Relaxed structures from a DFT study of these cases:
- C on O's site with added H near the interface of amorphous HfO2 on amorphous InGaZn4O7
- C on O's site near the interface of amorphous HfO2 on amorphous InGaZn4O7

They can include metastable forms and reference structures, such as a clean host or a free molecule. Learned potentials proposed many of the starting structures, and made any amorphous part.

A periodic cell (CGa11Hf40In11O156Zn44, charge -1, net moment 1 μB), relaxed in r2SCAN:
263
Lattice="11 0 0 0 11 0 0 0 26.5684" pbc="T T T"
O 4.421 8.559 0.17
O 10.959 7.065 0.534
O 2.974 6.437 0.684
In 1.482 2.468 0.841
O 9.753 9.451 0.825
O 6.793 8.921 0.939
Zn 7.362 7.059 1.117
Zn 0.2 10.733 1.054
O 6.2 5.495 1.299
Zn 5.908 1.746 1.448
O 1.303 4.433 1.487
Zn 2.904 8.319 1.513
O 1.907 9.919 1.475
O 5.183 10.934 1.494
In 8.025 10.465 1.576
O 10.876 1.53 2.003
Zn 4.469 5.973 2.004
Zn 3.353 0.024 2.178
O 7.837 1.421 2.217
Zn 10.193 7.884 2.176
O 2.648 1.82 2.469
Zn 5.559 9.118 2.545
O 5.402 3.201 2.572
O 8.909 4.103 2.672
Zn 6.932 4.319 2.706
Ga 9.316 2.337 2.754
O 8.444 7.233 2.774
O 4.277 7.755 2.916
Zn 1.502 5.158 3.227
O 3.486 5.373 3.614
O 0.135 6.505 3.643
O 7.07 9.959 3.584
Zn 0.998 1.801 3.705
In 3.754 3.167 3.765
O 10.262 9.168 3.906
O 4.021 10.543 4.019
In 9.048 5.695 4.127
O 1.72 3.49 4.42
Zn 5.806 0.181 4.472
O 9.957 1.864 4.496
Zn 8.222 8.687 4.462
O 7.09 4.87 4.621
O 2.209 8.355 4.569
Ga 3.61 6.992 4.667
Zn 10.134 10.933 4.733
Ga 0.422 7.958 4.766
O 1.288 0.285 5.088
O 5.062 2.02 5.062
Ga 2.763 10.02 5.194
Zn 6.393 3.342 5.496
O 8.281 7.202 5.673
O 5.051 7.376 5.78
Zn 1.037 4.678 5.871
O 10.039 4.959 5.872
Zn 9.568 3.049 6.103
Zn 6.532 6.128 6.113
O 8.877 10.401 6.119
O 2.388 6.076 6.15
O 5.994 10.792 6.472
Ga 1.207 1.362 6.624
O 0.107 7.965 6.583
Zn 4.71 1.325 6.835
O 7.782 2.404 6.766
O 0.469 3.004 6.906
O 5.361 4.467 6.879
Zn 5.304 8.933 6.917
O 3.276 9.505 6.932
Ga 7.675 0.486 6.997
In 9.46 6.595 7.345
O 2.867 1.154 7.405
Zn 3.708 5.292 7.41
Zn 10.185 9.594 7.371
Zn 1.929 7.668 7.553
O 0.101 0.33 7.695
O 7.6 5.601 7.974
In 6.624 3.676 8.43
Ga 2.65 10.518 8.507
O 5.239 2.043 8.583
Zn 0.678 3.971 8.656
O 10.791 5.69 8.714
O 3.402 6.853 8.666
O 6.147 8.356 8.697
O 7.649 0.264 8.821
O 9.35 8.455 8.754
O 2.627 4.167 8.882
O 1.473 9.129 8.905
Zn 3.299 2.381 9.244
Ga 0.226 1.037 9.407
Zn 4.317 8.34 9.559
Zn 5.749 0.534 9.684
In 6.775 6.485 9.705
O 4.162 10.298 9.688
O 2.013 0.829 9.834
O 10.723 2.726 9.784
In 7.701 9.39 9.932
O 5.357 4.954 10.103
In 10.893 9.059 10.291
O 10.079 0.053 10.395
O 7.431 3.169 10.418
In 3.292 5.579 10.392
Zn 8.288 1.389 10.497
Ga 10.381 5.991 10.47
O 8.549 6.11 10.839
O 3.985 2.162 11.098
O 0.569 7.248 11.084
O 6.887 0.047 11.242
Zn 5.602 3.3 11.282
O 3.722 7.543 11.328
O 6.604 7.856 11.334
O 9.101 9.034 11.52
In 3.33 0.094 11.608
Zn 10.881 2.729 11.725
Zn 8.538 4.32 11.688
O 10.601 4.653 11.743
Zn 2.04 8.143 12.13
O 1.543 10.034 12.112
O 2.598 4.866 12.238
O 9.2 1.787 12.326
Zn 9.465 10.803 12.332
Zn 8.265 7.604 12.529
Ga 5.157 7.995 12.482
Zn 2.838 2.887 12.585
O 4.705 9.773 12.755
O 1.057 2.08 13.08
O 5.356 3.53 13.186
Zn 0.509 5.673 13.158
Zn 6.459 10.725 13.154
O 3.695 1.047 13.544
O 8.252 4.22 13.617
O 5.287 6.56 13.68
O 9.585 6.74 13.683
Zn 0.997 -0.001 13.812
Zn 3.61 5.313 13.838
O 1.481 7.319 13.787
Ga 8.464 2.358 13.99
Zn 6.43 4.908 13.952
O 7.15 8.786 13.959
O 10.021 10.062 14.032
Zn 10.703 8.238 14.233
C 7.027 1.147 14.553
Hf 4.822 2.251 14.743
O 2.936 3.387 14.657
Zn 3.952 10.399 14.709
O 10.957 4.663 14.791
Hf 0.875 2.857 15.044
O 2.08 9.861 15.106
O 4.341 8.511 15.213
O 9.765 2.248 15.352
Hf 9.167 5.559 15.38
Hf 8.342 9.948 15.371
Hf 6.162 7.707 15.537
O 0.899 0.952 15.627
O 3.065 5.93 15.618
O 7.042 5.853 15.558
Hf 2.436 7.862 15.607
O 8.628 7.845 15.936
O 7.443 0.843 16.002
O 4.678 0.74 16.137
O 5.135 3.835 16.052
O 0.461 8.15 16.136
O 8.241 3.984 16.409
O 6.628 9.454 16.541
O 9.764 10.026 16.742
O 1.677 3.335 16.906
Hf 1.002 10.422 16.917
Hf 3.326 4.5 16.989
Hf 8.856 2.18 17.221
O 5.326 6.756 17.234
O 9.887 5.946 17.287
Hf 6.569 4.748 17.438
Hf 5.922 0.087 17.545
Hf 9.978 7.957 17.473
O 2.625 8.666 17.509
O 2.01 0.647 18.092
O 10.37 0.943 18.15
O 10.21 3.413 18.271
O 2.852 5.991 18.335
O 7.272 2.975 18.354
O 4.813 4.207 18.48
Hf 4.072 7.679 18.51
O 7.724 0.484 18.551
Hf 0.957 2.243 18.568
O 0.139 9.379 18.664
O 4.894 9.75 18.716
O 7.654 5.869 18.82
O 8.585 8.643 18.837
O 5.171 1.436 19.139
Hf 9.514 5.07 19.256
O 2.303 3.655 19.382
O 0.367 6.844 19.432
Hf 9.41 10.534 19.405
O 5.608 7.352 19.895
Hf 4.2 3.162 20.091
Hf 7.226 1.984 20.212
Hf 1.84 5.533 20.15
Hf 7.635 7.628 20.276
Hf 1.065 8.667 20.302
O 2.901 7.505 20.434
O 2.442 10.186 20.445
Hf 4.392 10.849 20.371
O 8.589 3.652 20.498
O 0.652 1.907 20.564
O 9.008 1.093 20.657
O 10.941 4.612 20.761
O 9.02 6.401 20.955
O 10.927 10.281 21.007
O 3.4 1.506 21.126
O 5.917 3.322 21.116
O 6.248 0.382 21.217
O 3.636 4.961 21.196
O 8.412 9.471 21.199
Hf 10.012 2.649 21.572
Hf 4.747 7.336 21.725
Hf 1.634 0.573 21.798
O 4.713 9.42 21.822
O 0.001 7.956 22.056
O 6.731 7.984 22.172
O 1.457 5.933 22.297
Hf 10.241 5.839 22.489
O 5.824 5.831 22.649
O 7.913 2.421 22.668
Hf 6.565 10.052 22.691
Hf 9.879 9.791 22.763
O 10.876 1.075 22.915
O 1.83 3.28 22.99
Hf 6.636 3.996 22.952
O 1.786 9.662 22.969
O 10.351 3.863 23.197
Hf 3.059 4.688 23.17
O 8.326 5.422 23.444
O 3.562 7.195 23.361
Hf 1.535 7.684 23.489
O 8.301 10.812 23.516
O 4.701 3.45 23.628
O 2.362 0.972 23.755
O 8.869 8.19 23.751
O 5.77 0.542 24.123
Hf 7.136 7.033 24.091
Hf 0.616 2.403 24.448
O 10.973 6.645 24.47
O 6.035 8.82 24.493
Hf 7.811 1.432 24.648
O 10.863 9.553 24.634
Hf 4.106 1.843 24.824
Zn 9.208 4.051 24.907
O 2.492 5.618 24.9
O 7.246 3.515 24.955
Hf 1.891 10.386 24.98
O 9.602 2.013 25.081
O 5.613 6.058 25.248
O 2.193 8.368 25.293
Hf 3.931 7.113 25.505
O 2.462 2.826 25.601
Hf 9.873 8.057 25.628
O 0.052 4.022 25.741
O 3.724 10.963 25.697
O 8.198 6.982 25.904
O 0.854 0.808 26.026
Hf 5.589 10.103 26.075
O 7.329 0.27 26.26
O 5.193 2.516 26.335
Zn 5.955 4.342 26.252
Hf 1.119 5.59 26.429

A periodic cell (CGa11Hf40In11O156Zn44, charge -1, net moment 1 μB), relaxed in r2SCAN:
263
Lattice="11 0 0 0 11 0 0 0 26.5684" pbc="T T T"
O 4.389 8.589 0.146
O 10.942 7.096 0.56
O 2.943 6.457 0.673
In 1.46 2.498 0.841
O 6.77 8.942 0.922
O 9.712 9.476 0.876
Zn 7.342 7.082 1.118
Zn 0.148 10.766 1.052
O 6.174 5.524 1.319
Zn 5.903 1.764 1.428
O 1.274 4.459 1.475
Zn 2.862 8.345 1.468
O 1.864 9.946 1.456
O 5.168 10.952 1.518
In 7.985 10.485 1.595
O 10.852 1.555 2.023
Zn 4.431 6.004 1.977
Zn 3.323 0.042 2.142
Zn 10.158 7.911 2.185
O 7.803 1.423 2.304
O 2.625 1.842 2.464
Zn 5.535 9.119 2.517
O 5.4 3.212 2.576
O 8.893 4.109 2.687
Zn 6.917 4.344 2.708
Ga 9.296 2.345 2.781
O 8.419 7.243 2.784
O 4.233 7.782 2.887
Zn 1.474 5.167 3.212
O 3.456 5.394 3.6
O 7.039 9.946 3.585
Zn 0.985 1.826 3.706
In 3.738 3.192 3.737
O 0.115 6.5 3.651
O 10.257 9.169 3.909
O 3.981 10.58 4.001
In 9.031 5.708 4.126
Zn 5.777 0.215 4.404
O 1.717 3.509 4.424
O 9.959 1.869 4.518
Zn 8.211 8.718 4.501
O 7.077 4.879 4.627
Ga 3.598 7.014 4.627
O 2.188 8.357 4.553
Zn 10.15 10.934 4.733
Ga 0.406 7.951 4.764
O 5.032 2.055 5.04
O 1.268 0.292 5.081
Ga 2.739 10.026 5.167
Zn 6.378 3.354 5.497
O 8.271 7.198 5.674
O 5.041 7.369 5.716
Zn 1.042 4.694 5.886
O 10.041 4.96 5.859
Zn 9.564 3.063 6.113
Zn 6.521 6.14 6.11
O 8.879 10.363 6.088
O 2.385 6.094 6.192
O 5.992 10.828 6.396
Ga 1.191 1.363 6.626
O 0.1 7.943 6.572
O 7.771 2.41 6.72
Zn 4.687 1.314 6.786
Zn 5.312 8.95 6.821
Ga 7.683 0.49 6.929
O 0.478 3.014 6.903
O 5.346 4.484 6.884
O 3.276 9.485 6.885
In 9.46 6.588 7.328
O 2.856 1.122 7.375
Zn 3.717 5.333 7.444
Zn 10.214 9.579 7.379
Zn 1.995 7.69 7.546
O 0.056 0.349 7.67
O 7.617 5.538 7.968
O 6.274 8.337 8.408
O 5.217 2.022 8.535
In 6.558 3.676 8.459
Ga 2.671 10.474 8.477
O 7.694 0.284 8.737
Zn 0.665 3.936 8.684
O 10.707 5.615 8.713
O 3.481 6.904 8.734
O 9.385 8.408 8.742
O 1.419 9.141 8.819
O 2.619 4.17 8.876
Zn 3.308 2.381 9.233
Ga 0.229 0.973 9.409
Zn 5.762 0.509 9.6
In 6.751 6.499 9.614
O 4.183 10.251 9.621
Zn 4.573 8.316 9.657
O 2.036 0.815 9.801
O 10.701 2.659 9.765
In 7.72 9.368 9.826
O 5.356 4.934 10.055
In 10.925 9.003 10.32
O 7.36 3.158 10.437
In 3.297 5.569 10.407
O 10.085 10.944 10.356
Zn 8.238 1.378 10.474
Ga 10.299 5.975 10.451
O 8.458 6.147 10.867
O 6.255 8.067 10.925
O 0.562 7.167 11.034
O 4.019 2.156 11.084
O 6.913 10.986 11.086
Zn 5.561 3.361 11.415
In 3.34 0.04 11.544
O 3.75 7.366 11.528
O 9.009 8.92 11.519
Zn 10.775 2.686 11.713
Zn 8.457 4.307 11.651
O 10.487 4.617 11.7
O 1.546 9.914 11.935
O 2.418 4.751 12.135
Zn 2.056 8.065 12.104
O 9.148 1.687 12.274
Zn 9.443 10.713 12.257
Zn 2.697 2.721 12.453
Zn 8.232 7.46 12.539
Ga 5.192 8.021 12.557
O 4.757 9.82 12.617
O 0.951 1.922 12.992
Zn 0.666 5.483 13.032
Zn 6.419 10.886 13.002
O 5.093 3.992 13.217
O 6.467 6.932 13.368
O 3.531 0.935 13.5
O 8.284 4.203 13.576
O 1.458 7.182 13.706
Zn 1.107 10.931 13.707
Zn 3.467 4.978 13.827
C 6.596 1.595 13.935
Ga 8.359 2.324 13.927
O 9.483 6.797 13.911
O 10.196 10.035 13.905
Zn 6.505 5.008 13.958
O 7.173 9.387 14.223
Zn 10.79 8.165 14.265
O 2.802 3.208 14.432
O 0.005 4.49 14.642
O 4.486 8.136 14.64
Zn 4.069 10.258 14.56
Hf 4.674 2.196 14.765
O 2.192 9.701 14.892
Hf 0.908 2.69 15.013
O 9.68 1.985 15.24
Hf 9.28 5.322 15.307
Hf 2.561 7.707 15.414
Hf 8.695 10.167 15.36
O 3.041 5.75 15.536
Hf 6.461 7.793 15.474
O 1.055 0.823 15.601
O 7.214 5.889 15.594
O 4.727 0.631 16.057
O 4.992 3.758 16.101
O 0.626 7.902 16.124
O 8.435 8.311 16.174
O 8.19 3.861 16.304
O 7.644 0.499 16.447
O 10.246 9.976 16.604
O 1.742 3.292 16.828
Hf 1.315 10.267 16.862
O 5.353 6.559 17.022
O 5.867 9.098 16.954
Hf 8.798 2.127 17.18
Hf 3.321 4.587 17.192
O 9.797 6.024 17.162
O 2.89 8.742 17.197
Hf 6.57 4.719 17.372
Hf 10.11 8.014 17.472
Hf 5.89 0.04 17.636
O 1.949 0.67 18.107
O 10.242 3.504 18.114
Hf 4.464 7.908 18.184
O 10.167 1.016 18.283
O 7.241 2.817 18.307
O 2.974 6.215 18.389
Hf 0.906 2.273 18.53
O 4.873 4.257 18.545
O 0.324 9.38 18.648
O 7.644 5.801 18.769
O 8.76 8.632 18.935
O 4.754 9.873 18.939
O 7.499 0.222 18.97
O 5.101 1.47 19.209
O 2.316 3.777 19.226
Hf 9.534 5.099 19.19
O 0.295 6.841 19.348
Hf 9.37 10.583 19.544
O 5.611 7.412 19.84
Hf 4.191 3.205 20.11
Hf 1.833 5.65 20.117
Hf 7.194 1.956 20.26
Hf 7.647 7.661 20.295
O 8.616 3.616 20.389
Hf 1.053 8.74 20.379
O 0.618 1.974 20.54
Hf 4.352 10.941 20.541
O 2.391 10.277 20.565
O 10.921 4.654 20.747
O 2.724 7.543 20.689
O 8.966 1.097 20.817
O 8.967 6.382 20.949
O 5.904 3.365 21.124
O 10.868 10.314 21.056
O 3.328 1.629 21.189
O 3.574 4.971 21.216
O 8.341 9.492 21.294
O 6.164 0.484 21.411
Hf 9.981 2.712 21.573
Hf 4.682 7.343 21.681
Hf 1.575 0.683 21.843
O 4.703 9.414 21.886
O 10.947 7.952 22.072
O 6.7 7.955 22.168
O 1.396 5.895 22.338
Hf 10.211 5.866 22.478
O 5.754 5.845 22.649
O 7.884 2.505 22.699
Hf 6.589 10.014 22.706
Hf 9.877 9.835 22.848
O 10.827 1.117 22.952
O 1.74 3.218 22.96
Hf 6.554 4.028 22.977
O 1.626 9.694 23.016
O 10.304 3.906 23.21
Hf 2.957 4.643 23.163
O 3.574 7.248 23.382
O 8.279 5.452 23.453
Hf 1.543 7.681 23.457
O 4.63 3.447 23.635
O 8.277 10.852 23.568
O 2.35 0.961 23.793
O 8.834 8.228 23.785
Hf 7.101 7.046 24.099
O 5.725 0.568 24.229
Hf 0.538 2.437 24.484
O 10.963 6.695 24.49
O 6.053 8.86 24.509
Hf 7.761 1.476 24.662
O 10.767 9.653 24.748
Hf 4.061 1.849 24.853
Zn 9.139 4.108 24.905
O 2.463 5.64 24.879
O 7.179 3.547 24.986
Hf 1.832 10.399 25.017
O 9.545 2.064 25.126
O 5.592 6.085 25.264
O 2.139 8.377 25.286
Hf 3.905 7.132 25.489
O 2.398 2.882 25.583
Hf 9.845 8.072 25.647
O 10.987 4.079 25.743
O 3.663 10.991 25.763
O 8.18 6.977 25.917
O 0.813 0.858 26.056
Hf 5.56 10.151 26.066
O 7.283 0.356 26.323
Zn 5.903 4.37 26.275
O 5.103 2.571 26.38
Hf 1.083 5.627 26.407

A periodic cell (CGa11Hf40In11O156Zn44, charge -2), relaxed in r2SCAN:
263
Lattice="11 0 0 0 11 0 0 0 26.5684" pbc="T T T"
O 4.388 8.563 0.149
O 10.951 7.082 0.563
O 2.933 6.436 0.692
In 1.481 2.479 0.828
O 6.773 8.916 0.928
O 9.716 9.458 0.883
Zn 7.357 7.057 1.121
Zn 0.147 10.751 1.051
O 6.185 5.503 1.322
Zn 5.922 1.733 1.42
O 1.87 9.925 1.424
O 1.273 4.431 1.47
Zn 2.867 8.322 1.492
O 5.18 10.924 1.529
In 7.991 10.456 1.61
O 10.866 1.535 2.011
Zn 4.447 5.985 1.982
Zn 3.329 0.014 2.131
Zn 10.167 7.895 2.189
O 7.819 1.394 2.322
O 2.645 1.819 2.444
O 5.413 3.192 2.544
Zn 5.546 9.08 2.535
O 8.913 4.084 2.667
Zn 6.934 4.312 2.704
Ga 9.314 2.322 2.783
O 8.434 7.214 2.769
O 4.236 7.754 2.89
Zn 1.49 5.138 3.208
O 3.472 5.358 3.582
O 0.134 6.476 3.637
O 7.046 9.917 3.587
Zn 1.005 1.799 3.69
In 3.763 3.17 3.726
O 10.28 9.146 3.896
O 3.981 10.56 3.991
In 9.047 5.687 4.111
Zn 5.782 0.207 4.377
O 1.74 3.473 4.411
O 9.995 1.848 4.511
O 2.199 8.335 4.533
Zn 8.234 8.731 4.543
O 7.103 4.846 4.61
Ga 3.592 6.962 4.65
Zn 10.179 10.911 4.731
Ga 0.423 7.925 4.755
O 5.06 2.037 5.007
O 1.269 0.264 5.066
Ga 2.743 10.002 5.162
Zn 6.429 3.315 5.513
O 8.303 7.174 5.65
O 5.072 7.346 5.682
O 10.07 4.938 5.837
Zn 1.071 4.669 5.871
Zn 9.588 3.045 6.12
O 2.421 6.058 6.141
Zn 6.54 6.103 6.087
O 8.894 10.303 6.06
O 5.996 10.815 6.364
Ga 1.19 1.358 6.602
O 0.123 7.922 6.565
Zn 4.686 1.31 6.75
O 7.814 2.344 6.655
O 5.348 4.444 6.832
Zn 5.305 8.937 6.775
Ga 7.7 0.451 6.886
O 0.512 3.02 6.912
O 3.272 9.453 6.874
O 2.856 1.08 7.316
In 9.487 6.564 7.306
Zn 10.248 9.569 7.393
Zn 3.746 5.319 7.473
O 0.007 0.392 7.643
Zn 1.988 7.669 7.551
O 7.654 5.511 7.888
O 6.279 8.379 8.356
O 5.193 1.994 8.508
In 6.464 3.702 8.513
Ga 2.665 10.475 8.457
O 7.693 0.244 8.698
Zn 0.747 3.953 8.702
O 10.768 5.63 8.695
O 3.44 6.888 8.669
O 9.376 8.41 8.741
O 1.36 9.18 8.775
O 2.683 4.153 8.908
Zn 3.334 2.361 9.253
Ga 0.244 1.027 9.381
Zn 5.768 0.445 9.494
In 6.782 6.541 9.489
Zn 4.533 8.306 9.596
O 4.171 10.251 9.592
O 2.042 0.826 9.762
O 10.739 2.708 9.784
O 5.387 5.033 9.827
In 7.69 9.362 9.839
O 10.079 0.029 10.341
In 10.907 9.052 10.31
Zn 8.295 1.338 10.399
O 7.35 3.091 10.395
Ga 10.302 5.951 10.421
In 3.439 5.561 10.47
O 8.458 6.172 10.8
O 6.228 8.013 10.855
O 6.868 0.018 11.057
O 4.02 2.069 11.118
O 0.43 7.214 11.11
O 3.654 7.532 11.305
O 9.028 9.02 11.502
Zn 8.349 4.327 11.597
In 3.369 10.965 11.573
Zn 5.837 2.554 11.739
Zn 10.721 2.717 11.75
O 10.379 4.626 11.716
O 1.524 9.937 11.915
O 2.276 4.777 12.058
Zn 2.008 8.066 12.072
O 9.076 1.72 12.286
Zn 2.681 2.833 12.313
Zn 9.516 10.788 12.268
Zn 8.456 7.46 12.448
Ga 5.193 7.766 12.465
O 4.755 9.679 12.639
O 4.891 5.768 12.87
O 0.993 2.004 12.975
Zn 6.293 10.958 12.989
Zn 0.476 5.594 13.053
O 6.803 7.375 13.417
O 3.386 0.817 13.614
C 6.238 1.933 13.552
O 8.144 4.315 13.558
Zn 1.224 0.029 13.706
O 1.542 7.19 13.717
Ga 8.079 2.39 13.831
Zn 3.327 5.235 13.78
Zn 6.465 5.328 13.818
O 9.709 6.741 13.825
O 10.3 10.102 13.885
O 3.013 3.314 14.27
Zn 10.845 8.255 14.28
O 7.167 9.81 14.386
Zn 4.099 10.161 14.562
O 10.916 4.354 14.689
O 4.53 8.171 14.839
Hf 4.609 2.092 14.878
Hf 1.162 2.808 14.967
O 2.157 9.755 14.972
O 9.233 1.641 15.133
Hf 9.235 5.37 15.309
Hf 8.819 10.493 15.341
Hf 6.62 8.025 15.404
Hf 2.588 7.742 15.463
O 0.96 0.986 15.644
O 2.887 5.763 15.624
O 7.208 6.023 15.612
O 8.567 8.42 16.025
O 4.753 0.513 16.115
O 5.029 3.729 16.086
O 0.625 7.969 16.128
O 8.193 3.875 16.255
O 7.602 0.487 16.65
O 10.267 10.091 16.645
O 1.924 3.311 16.809
Hf 1.312 10.317 16.866
O 9.782 6.08 17.137
O 5.191 6.338 17.126
O 5.958 8.993 17.095
Hf 8.764 2.16 17.182
Hf 3.414 4.699 17.268
O 2.887 8.734 17.265
Hf 6.559 4.724 17.353
Hf 10.08 8.082 17.416
Hf 5.898 10.976 17.726
O 1.957 0.703 18.113
O 10.284 3.562 18.052
Hf 4.479 7.862 18.199
O 10.122 1.08 18.324
O 7.258 2.806 18.325
Hf 0.922 2.315 18.502
O 2.979 6.246 18.547
O 4.924 4.186 18.59
O 0.329 9.379 18.637
O 7.66 5.799 18.759
O 8.755 8.633 18.924
O 4.736 9.815 19.012
O 7.458 0.162 19.114
Hf 9.553 5.12 19.188
O 5.107 1.43 19.253
O 2.32 3.781 19.256
O 0.3 6.815 19.399
Hf 9.368 10.593 19.557
O 5.607 7.372 19.873
Hf 4.19 3.174 20.139
Hf 1.817 5.625 20.2
Hf 7.203 1.935 20.305
Hf 7.649 7.653 20.295
O 8.643 3.6 20.373
Hf 1.038 8.717 20.375
O 0.627 1.962 20.513
O 2.387 10.259 20.584
Hf 4.354 10.908 20.592
O 10.916 4.636 20.762
O 8.981 1.085 20.859
O 2.662 7.525 20.867
O 8.957 6.369 20.962
O 5.906 3.346 21.15
O 10.864 10.291 21.055
O 3.332 1.605 21.218
O 3.576 4.933 21.275
O 8.352 9.468 21.314
O 6.154 0.477 21.478
Hf 10.006 2.712 21.565
Hf 4.691 7.309 21.714
Hf 1.571 0.676 21.843
O 4.707 9.382 21.933
O 10.947 7.919 22.073
O 6.711 7.929 22.179
O 1.378 5.822 22.393
Hf 10.193 5.859 22.511
O 7.879 2.489 22.706
O 5.778 5.824 22.676
Hf 6.612 9.982 22.722
O 1.714 3.142 22.929
Hf 9.899 9.81 22.86
O 10.826 1.093 22.954
Hf 6.547 4.001 23.001
O 1.577 9.678 23.026
O 10.298 3.884 23.221
Hf 2.929 4.565 23.2
O 3.604 7.208 23.424
Hf 1.582 7.654 23.418
O 8.288 5.427 23.48
O 4.628 3.407 23.645
O 8.292 10.824 23.588
O 2.369 0.91 23.796
O 8.857 8.191 23.783
Hf 7.107 7.024 24.115
O 5.733 0.541 24.258
Hf 0.523 2.403 24.489
O 10.987 6.688 24.491
O 6.089 8.844 24.527
Hf 7.763 1.446 24.671
O 10.752 9.661 24.782
Hf 4.068 1.8 24.858
Zn 9.136 4.082 24.92
O 2.478 5.59 24.906
O 7.178 3.516 25.006
Hf 1.827 10.364 25.027
O 9.544 2.038 25.141
O 5.601 6.062 25.283
O 2.142 8.344 25.265
O 2.396 2.865 25.549
Hf 3.901 7.092 25.513
Hf 9.86 8.054 25.65
O 10.985 4.059 25.743
O 3.664 10.96 25.781
O 8.195 6.958 25.923
O 0.821 0.845 26.057
Hf 5.566 10.122 26.083
O 7.286 0.344 26.343
Zn 5.898 4.339 26.294
O 5.089 2.545 26.386
Hf 1.081 5.607 26.411
